## the reaction CH3C(CH2)(CH3)N* → CH3C(CH3)N* + CH2* on Mo(111)
harmonic transition-state theory on rev-vdW-DF2 results
remark: this method missed its lab check on barriers
log10(k1/s⁻¹), forward step, T = 200 °C: 5.7
log10(k1/s⁻¹), forward step, T = 300 °C: 7.0
log10(k1/s⁻¹), forward step, T = 400 °C: 7.9
log10(k_rev/s⁻¹) at 300 °C, per site at unit coverages: 4.4

## PF* + * → F* + P* on Al/Rh-terminated RhAl(110), with * a surface site
harmonic transition-state theory on RPBE//rev-vdW-DF2 results
remark: the path may rise further; only an estimate, as no saddle converged
log10(k1/s⁻¹), forward step, T = 200 °C: 10.9
log10(k1/s⁻¹), forward step, T = 300 °C: 11.2
log10(k1/s⁻¹), forward step, T = 400 °C: 11.4
log10(k_rev/s⁻¹) at 300 °C, per site at unit coverages: 9.2